An O atom (neighbours Zn at 1.88 Å (which has 3 O), Ga at 1.90 Å (4 O), Zn at 1.99 Å (4 O), In at 2.21 Å (6 O)) in amorphous InGaZnO4 with a low mass density of 5.53 g cm⁻³ (sample 5, generated by quenching, no defect introduced, smeared by 1 eV, energy axis anchored to the peak position measured for ZnO) was studied in r²SCAN with a full core hole (remark: not checked against measurements; a learned potential made the glass), where its O K-edge absorption intensity at the top of peak 1 of 4 (as a cross section) equals 1.11 Mb, its O K-edge XANES peak height (absolute cross section, 2nd of 4 peaks) equals 1.19 Mb, its σ_peak (O K-edge XAS, peak 3 of 4) equals 0.65 Mb and its σ_abs at the 4th of 4 O K-edge maxima equals 0.36 Mb.

An O atom (neighbours Ga at 1.81 Å (which has 4 O), Ga at 1.82 Å (5 O), Ga at 2.09 Å (6 O)) in amorphous Ga2O3 (a-Ga2O3) (sample 8, generated by quenching, no defect introduced, smeared by 1 eV, energy axis anchored to the peak position measured for ZnO) was studied in r²SCAN with half a core hole (remark: not checked against measurements; a learned potential made the glass), where its O K-edge absorption intensity at the top of peak 1 of 3 (as a cross section) equals 1.24 Mb, its O K-edge XANES peak height (absolute cross section, 2nd of 3 peaks) equals 0.83 Mb and its σ_peak (O K-edge XAS, peak 3 of 3) equals 0.77 Mb.

An O atom (neighbours Ga at 1.86 Å (which has 4 O), Zn at 1.93 Å (4 O), Zn at 1.95 Å (4 O)) in amorphous gallium zinc oxide with an atomic Ga:Zn ratio of 1:2 (sample 4, generated by quenching, no defect introduced, smeared by 1 eV, energy axis anchored to the peak position measured for ZnO) was studied in LAK with a full core hole on r²SCAN geometries (remark: not checked against measurements; a learned potential made the glass), where its O K-edge absorption intensity at the top of peak 1 of 4 (as a cross section) equals 1.04 Mb, its O K-edge XANES peak height (absolute cross section, 2nd of 4 peaks) equals 1.03 Mb, its σ_peak (O K-edge XAS, peak 3 of 4) equals 0.81 Mb and its σ_abs at the 4th of 4 O K-edge maxima equals 0.39 Mb.

Within r²SCAN with half a core hole, an O atom (neighbours Ga at 1.87 Å (which has 4 O), Ga at 1.94 Å (5 O), In at 2.29 Å (6 O)) in amorphous In-Ga-Zn oxide (In:Ga:Zn = 2:3:1) (defect-free, quenched sample 5, 1 eV broadening, energy scale calibrated to ZnO's measured peak) (remark: not checked against measurements; a learned potential made the glass) is found to have an O K-edge absorption intensity at the top of peak 1 of 4 (as a cross section) of 1.26 Mb, an O K-edge XANES peak height (absolute cross section, 2nd of 4 peaks) of 0.85 Mb, a σ_peak (O K-edge XAS, peak 3 of 4) of 0.91 Mb and a σ_abs at the 4th of 4 O K-edge maxima of 0.46 Mb.

Within r²SCAN with half a core hole, an O atom (neighbours In at 2.11 Å (which has 5 O), In at 2.15 Å (6 O), In at 2.22 Å (6 O), In at 2.40 Å (6 O)) in amorphous mixed oxide of indium, gallium and zinc in the atomic proportions 3:2:1 (sample 7, generated by quenching, no defect introduced, smeared by 1 eV, energy axis anchored to the peak position measured for ZnO) (remark: not checked against measurements; a learned potential made the glass) is found to have an O K-edge absorption intensity at the top of peak 1 of 3 (as a cross section) of 1.16 Mb, an O K-edge XANES peak height (absolute cross section, 2nd of 3 peaks) of 0.95 Mb and a σ_peak (O K-edge XAS, peak 3 of 3) of 0.85 Mb.